Calculated properties

Calculations on Sc₃CuZn₂ (space group Cmmm) with DFT-r2SCAN yield a calculated energy band gap of 0.00 eV.
Calculations on C₂₃H₂₂O₅ (space group P1) with DFT-HSE06 yield a calculated energy band gap of 3.42 eV.
With DFT-HSE06, we obtain for C₆H₁₁N₂O₄P (space group C222₁) a calculated energy band gap of 6.26 eV.
Calculations on SnIrTe (space group P2₁/c) with DFT-HSE06 yield a calculated energy band gap of 0.93 eV.
Calculations on BaAg₂Zn₅ (space group Immm) with DFT-r2SCAN yield a calculated energy band gap of 0.00 eV.
With DFT-HSE06, we obtain for Hg₃(SO₄)₂(OH)₂·H₂O (space group C2/c) a calculated energy band gap of 3.57 eV.
Calculations on Gd4Fe4O11 (space group P1) with r²SCAN+U yield a calculated energy band gap of 1.31 eV.
Calculations on Na₆HgF₈ (space group Fm3̄m) with DFT-HSE06 yield a calculated energy band gap of 5.00 eV.
With DFT-r2SCAN, we obtain for Zr₄IrPd₃ (space group Pm) a calculated energy band gap of 0.00 eV.
With DFT-HSE06, we obtain for AgRuF₆ (space group P3̄1c) a calculated energy band gap of 2.07 eV.
With GW (G₀W₀@r²SCAN), we obtain for Ag₂ZnZr₂F₁₄ (space group C2/m) a calculated energy band gap of 2.90 eV.
With DFT-HSE06, we obtain for CrAt₃ (space group R3̄) a calculated energy band gap of 1.24 eV.